cubic zirconium carbide by AM05 → computed Eg 0.00 eV
zinc hafnium tin oxide Zn2HfSnO6 in No. 146, Ag incorporated on the Zn sublattice (site 1 of 2), on 1 of 8 sublattice sites by PBE → computed widest DOS gap near the Fermi level EF 1.718 eV, computed occupied-unoccupied gap 0.000 eV
intermetallic CoCu in No. 187, (11-20) face, thickness t = 7.4 Å by PBEsol → average nearest-neighbour interatomic distance 2.365 Å, slab thickness between the outermost nuclei 6.150 Å, minimum distance between any two atoms 2.299 Å
Zn3CdTe2Se2 in No. 42 by PBE → Zn–neighbour distance averaged over the 4 closest atoms 2.591 Å
Bi3Sb3Se3Te5S, isolated sheet by PET-OMat-S (machine-learned potential) (remark: doubtful: the cell and its end members may not have kept one structure) → mixing enthalpy ΔH_mix with respect to BiSbSeTe2 and BiSbSeS2 in the same 2D structure -3.023 meV per atom
Y2AlSi2 in Immm, In substituting for Al, 14.3% In by r2SCAN → average DOS within approximately ±0.4 eV of the Fermi level 0.396 states/eV per atom
CuPt-ordered InGaSb2 in R3m, (11-20) surface, 8.9 Å film by r2SCAN → conduction band minimum below the vacuum level 3.91 eV
intermetallic CoCuAl in No. 216 by PET-OMat-S (machine-learned potential) (remark: without LO-TO splitting) → highest Γ-point phonon frequency 299 cm⁻¹
W4S3Se3Te2 in No. 156, Bi incorporated on the Te sublattice (site 1 of 2), on 1 of 6 sublattice sites by rev-vdW-DF2 (remark: doubtful: the moment doesn't fit the electron count, so bands are partly filled on this k-mesh) → net magnetic moment of the simulation cell (spin only) 0.590 Bohr magnetons, maximum site-projected spin moment 0.087 Bohr magnetons
scandium tantalum sulfide ScTaS6 in No. 6, isolated sheet, 1 monolayer by optB88-vdW (remark: doubtful) → work function 4.38 eV
Ge2InSbTe5 in No. 8 by MACE-MPA-0 (machine-learned potential) → volume per atom 32.6 Å³/atom
Zn7CdS2Se2Te4 in No. 6 by Stillinger-Weber (force field) → Voigt–Reuss–Hill shear modulus 32.13 GPa, Hill-averaged Young's modulus 84.80 GPa, highest zone-center phonon frequency of the computed cell 408.8 cm⁻¹, E_mix (ref. Cd4SSeTe2 and Zn4SSeTe2, both R3m) -0.333 meV per atom, Hill-averaged Poisson ratio 0.320, polycrystalline longitudinal elastic wave velocity vl 4.772 km/s